Computed values

initially bare 4H-SiC(11-20) after adsorption of 11.2 H per nm², removal of one surface atom as SiH(g), cell area 1.07 nm² / HSE06//r2SCAN+rVV10 (remark: not checked against measurements; an upper bound) / removal energy of the most easily removed site found, with surface species providing any ligands: 9.52 eV